Computed values

- YCd3 [Fm-3m]: r2SCAN bulk modulus B0 66 GPa